AuMoTi2 in #123, neutral gold-site vacancy (VAu), 32-atom supercell, referenced to the pure elements
functional: r2SCAN+rVV10
formation energy E_f: 2.45 eV

Ga2ZnCuLa in #119, neutral copper-on-gallium antisite (CuGa), 25-atom supercell, referenced to the pure elements
functional: BEEF-vdW
remark: doubtful: it includes the strain energy of another functional's geometry
formation energy E_f: 0.80 eV

GaPt7Ca2P3 in #119, neutral platinum-site vacancy (VPt) (site 1 of 4), 26-atom supercell, referenced to the pure elements
functional: r²SCAN
formation energy E_f: 1.11 eV

Cs2NaLi3As2 in Pm, neutral Na-on-As antisite (next to 4 Li and 2 Na), 32-atom cell, from the pure elements
functional: PBEsol
remark: doubtful
formation energy E_f: 3.63 eV

AlV2N in #166, neutral aluminum-site vacancy (v_{Al}), 28-atom supercell, referenced to the pure elements
functional: r²SCAN
formation energy E_f: 2.42 eV

ScY2MgC in #123, neutral yttrium-site vacancy (VY), 30-atom supercell, referenced to the pure elements
functional: r²SCAN
formation energy E_f: 3.75 eV

ScRhCu4 in F-43m, neutral Sc-on-Rh antisite, 24-atom cell, from the pure elements
functional: WC
remark: doubtful: it includes the strain energy of another functional's geometry
formation energy E_f: 0.04 eV

Ru6Hf2C in #225, neutral ruthenium-site vacancy (VRu), 36-atom supercell, referenced to the pure elements
functional: PBEsol
formation energy E_f: 2.09 eV

Al2Te3 in #109, neutral tellurium-site vacancy (VTe) (2-fold site), 40-atom host supercell, Te-rich regime
functional: PBEsol
formation energy E_f: 2.19 eV

ordered Hf0.6Zr0.4N in #8, neutral nitrogen-site vacancy (VN) (site 3 of 5), 30-atom supercell, referenced to the pure elements
functional: r2SCAN+SOC
remark: doubtful: it includes the strain energy of another functional's geometry
formation energy E_f: 3.71 eV

Li2RbCsSe2 in #99, neutral cesium-site vacancy (VCs), 48-atom supercell, referenced to the pure elements
functional: PET-OMat-S (machine-learned potential)
formation energy E_f: 1.55 eV

CuTaGe2 in #129, neutral boron interstitial (B_{i}), 32-atom supercell, referenced to the pure elements
functional: LDA
remark: doubtful: it includes the strain energy of another functional's geometry
formation energy E_f: 2.10 eV